First-principles data

m-hafnium oxide, C_i, N↑ − N↓ equivalent to 0 μB at q = +4 and 1 μB at q = +3, higher-lying local minimum at q = +4 by HSE06 (remark: one charge is never the lowest (negative U)) -> transition level above valence band (+4/+3) 2.53 eV, transition level below conduction band (+4/+3) 3.19 eV
C_S in free-standing puckered monolayer GeS by rev-vdW-DF2 (remark: such values missed their lab check) -> transition level above valence band (0/-1) 1.07 eV, transition level below conduction band (0/-1) 0.58 eV, transition level relative to the vacuum level (0/-1) -4.08 eV, transition level above valence band (-1/-2) 1.89 eV, transition level below conduction band (-1/-2) -0.23 eV, transition level relative to the vacuum level (-1/-2) -3.27 eV
2H-tungsten diselenide, Hf_W by G0W0@r²SCAN + r²SCAN+rVV10 relaxation energies (remark: spin-orbit coupling matters here, and is left out; less sure for a partly filled d or f shell; a lower state may be missing; not converged with the cell's size; not checked against measurements) -> transition level above valence band (0/-1) 0.32 eV
wurtzite gallium nitride (P6_3mc), Ag_Ga by DD-RSH-CAM (remark: less sure for a partly filled d or f shell) -> transition level above valence band (+1/0) 1.16 eV, transition level below conduction band (+1/0) 2.47 eV, transition level above valence band (0/-1) 1.61 eV, transition level below conduction band (0/-1) 2.03 eV, transition level above valence band (-1/-2) 2.18 eV, transition level below conduction band (-1/-2) 1.45 eV
trigonal yttrium oxyfluoride, In_Y by HSE06 (remark: the host's gap may be too narrow) -> transition level above valence band (0/-2) 4.96 eV, transition level below conduction band (0/-2) 1.67 eV
rock-salt magnesium oxide, Pb_Mg, most stable configuration of each charge state by HSE06 (remark: not checked against measurements) -> transition level above valence band (+1/0) 3.10 eV, pressure coefficient of the transition level's height above the valence band (+1/0) 29 meV/GPa, pressure coefficient of the transition level's depth below the conduction band (+1/0) 35 meV/GPa
indium gallium zinc oxide (R3m), Cr_Zn by DD-RSH-CAM (remark: less sure for a partly filled d or f shell; the host's gap may be too wide; this method missed its lab check) -> transition level above valence band (+3/+2) 0.45 eV, transition level below conduction band (+3/+2) 4.01 eV, transition level above valence band (+2/+1) 2.28 eV, transition level below conduction band (+2/+1) 2.19 eV
anatase titanium dioxide, Zn_i by r²SCAN with HSE06 band edges + a hydrogenic model with r²SCAN's band mass (remark: a lower state may be missing; the host's gap is unsure) -> transition level above valence band (+2/+1) 3.62 eV, transition level below conduction band (+2/+1) 0.02 eV, transition level above valence band (+1/0) 3.63 eV, transition level below conduction band (+1/0) 0.00 eV
N_Zr in free-standing monolayer β-ZrNCl by dielectric-dependent range-separated hybrid r²SCAN (remark: such values missed their lab check) -> transition level above valence band (-1/-2) 3.48 eV, transition level below conduction band (-1/-2) 0.40 eV, transition level relative to the vacuum level (-1/-2) -4.49 eV, transition level above valence band (+1/-1) 2.06 eV, transition level below conduction band (+1/-1) 1.82 eV, transition level relative to the vacuum level (+1/-1) -5.91 eV
a-SiOₓ with x = 1.75 and one extra Cu atom, averaged over the lowest-energy site in each cell by r2SCAN (remark: not checked against measurements; the glass is a bond-switching model; charge or spin leaves the guest in some cells; inside a band) -> transition level above valence band (+2/+1) -0.71 eV
α-quartz silica, As_O by HSE06 (remark: the host's gap may be too narrow; not checked against measurements) -> transition level above valence band (+3/+2) 1.24 eV, transition level below conduction band (+3/+2) 6.59 eV, transition level above valence band (+2/+1) 2.21 eV, transition level below conduction band (+2/+1) 5.62 eV, transition level above valence band (+1/0) 2.55 eV, transition level below conduction band (+1/0) 5.27 eV
silicon-I, Sn_Si-V_Si complex, μ_tot(q = -1) = 1 μB, μ_tot(q = -2) = 0 μB by DD-r²SCAN (remark: it has rearranged away from the named sites) -> transition level above valence band (-1/-2) 0.95 eV, transition level below conduction band (-1/-2) 0.20 eV
monoclinic ZrO2 (P21/c), Cr on Zr's site, net spin 2 μB at charge 0 and 3 μB at charge -1 by HSE06 -> transition level above valence band (0/-1) 1.54 eV, transition level below conduction band (0/-1) 3.75 eV
Pd adsorbed on free-standing single-layer InSe by dielectric-dependent range-separated hybrid r²SCAN (remark: the defect holds the carrier little better than the perfect sheet does; such values missed their lab check) -> transition level above valence band (+1/0) 0.38 eV, transition level below conduction band (+1/0) 2.80 eV, transition level relative to the vacuum level (+1/0) -6.56 eV
excess Ru atom in non-crystalline TiO2, averaged over the lowest-energy site in each cell by HSE06 on r²SCAN geometries (remark: not checked against measurements; a learned potential made the glass; a charge between them is left out, as it didn't stay on the guest) -> transition level above valence band (+2/0) 3.42 eV
cuprous oxide (Pn-3m), Zr_Cu by r²SCAN with HSE06 band edges (remark: spin-orbit coupling matters here, and is left out; less sure for a partly filled d or f shell; an unsure finite-size correction) -> transition level above valence band (+3/+1) 0.65 eV, transition level below conduction band (+3/+1) 1.38 eV
free-standing 1T-HfS2 monolayer with Co at the Hf site by r²SCAN+rVV10 (remark: the carrier is lower when delocalised; such values missed their lab check) -> transition level above valence band (+2/+1) -0.47 eV, transition level below conduction band (+2/+1) 2.09 eV, transition level relative to the vacuum level (+2/+1) -7.18 eV, transition level above valence band (+1/0) -0.35 eV, transition level below conduction band (+1/0) 1.98 eV, transition level relative to the vacuum level (+1/0) -7.06 eV
ordered Hf0.5Zr0.5O2 (P2_1), C_Zr, ordered phase of the alloy by HSE06 (remark: a charge may not be stable; the host's gap may be too narrow) -> transition level above valence band (-2/-3) 5.06 eV, transition level below conduction band (-2/-3) 0.69 eV
zinc-blende indium phosphide, Al_i by G0W0@r²SCAN + r²SCAN+rVV10 relaxation energies (remark: a lower state may be missing; not converged with the cell's size; not checked against measurements) -> transition level above valence band (+2/+1) 1.22 eV
zircon-type hafnium silicate, As_Si by DD-RSH-CAM (remark: this method missed its lab check) -> transition level above valence band (+1/-1) 5.75 eV, transition level below conduction band (+1/-1) 3.11 eV
α-Al2O3 (R-3c), C on Al's site, in its lowest form at each charge by r2SCAN (remark: not checked against measurements) -> transition level above valence band (+1/0) 3.80 eV, pressure coefficient of the transition level's height above the valence band (+1/0) -15 meV/GPa, pressure coefficient of the transition level's depth below the conduction band (+1/0) 65 meV/GPa
3C-SiC (F-43m), B on C's site next to B on C's site, in its lowest form at each charge by r2SCAN (remark: not checked against measurements) -> transition level above valence band (0/-1) 0.80 eV, pressure coefficient of the transition level's height above the valence band (0/-1) 6 meV/GPa, pressure coefficient of the transition level's depth below the conduction band (0/-1) -9 meV/GPa
rutile tin dioxide (P4_2/mnm), Ba_Sn by DD-RSH-CAM (remark: the host's gap may be too wide) -> transition level above valence band (+2/0) 1.55 eV, transition level below conduction band (+2/0) 2.59 eV, transition level above valence band (0/-1) 2.10 eV, transition level below conduction band (0/-1) 2.05 eV, transition level above valence band (-1/-2) 2.60 eV, transition level below conduction band (-1/-2) 1.54 eV
MgAl2O4 spinel (Fd-3m), Na on Al's site by r²SCAN with HSE06 band edges + a polaron self-interaction correction (remark: the host's gap may be too narrow) -> transition level above valence band (-1/-2) 2.66 eV, transition level below conduction band (-1/-2) 4.52 eV
Pt on Mo's site beside an adatom of H in free-standing monolayer 2H-MoS2 by dielectric-dependent range-separated hybrid r²SCAN (remark: such values missed their lab check) -> transition level above valence band (+2/+1) -0.07 eV, transition level below conduction band (+2/+1) 2.82 eV, transition level relative to the vacuum level (+2/+1) -6.73 eV, transition level above valence band (+1/0) 0.99 eV, transition level below conduction band (+1/0) 1.76 eV, transition level relative to the vacuum level (+1/0) -5.67 eV
zinc-blende GaP (F-43m), Sn on Ga's site by HSE06 (remark: this method missed its lab check) -> transition level above valence band (+1/0) 2.18 eV, transition level below conduction band (+1/0) 0.08 eV; vs experimental value: GaP (F-43m): defect level below the conduction band 65.5 meV, or 0.0655 eV (for Sn, donor), defect level below the conduction band 0.065 eV (for Sn, donor, Ga site, optical or Hall)
Ag on Pd's site beside a vacancy of Se in free-standing monolayer PdSe2 (pentagonal) by r²SCAN+rVV10 (remark: such values missed their lab check) -> transition level above valence band (+1/0) -0.13 eV, transition level below conduction band (+1/0) 1.74 eV, transition level relative to the vacuum level (+1/0) -5.74 eV, transition level above valence band (0/-1) 0.99 eV, transition level below conduction band (0/-1) 0.62 eV, transition level relative to the vacuum level (0/-1) -4.62 eV
B-niobium pentoxide (C2/c), Ru_i by HSE06 (remark: a lower state may be missing; less sure for a partly filled d or f shell; a charge may not be stable; an unsure finite-size correction; the carriers may be the host's own; the host's gap is unsure; this method missed its lab check) -> transition level above valence band (+6/+5) 0.21 eV, transition level below conduction band (+6/+5) 3.96 eV
c-boron arsenide, Co_i by r²SCAN with HSE06 band edges (remark: a lower state may be missing; less sure for a partly filled d or f shell) -> transition level above valence band (+1/0) 0.97 eV, transition level below conduction band (+1/0) 0.86 eV, transition level above valence band (0/-1) 1.58 eV, transition level below conduction band (0/-1) 0.25 eV
zinc-blende gallium arsenide, As_Ga, μ_tot(q = +2) = 0 μB, μ_tot(q = +1) = 1 μB by DD-r²SCAN -> transition level above valence band (+2/+1) 0.41 eV, transition level below conduction band (+2/+1) 0.93 eV
Al7BN8 (Cm), La on B's site, an ordered alloy by DD-RSH-CAM (remark: less sure for a partly filled d or f shell; the carriers may be the host's own) -> transition level above valence band (+1/0) 0.69 eV, transition level below conduction band (+1/0) 5.22 eV
excess Al atom in non-crystalline Si2N2O, averaged over the lowest-energy site in each cell by PBEsol on r²SCAN geometries (remark: not checked against measurements; a learned potential made the glass; the guest binds to a flaw of the glass in some cells; this method may prefer other sites; a charge between them is left out, as it didn't stay on the guest) -> transition level above valence band (+3/+1) 0.39 eV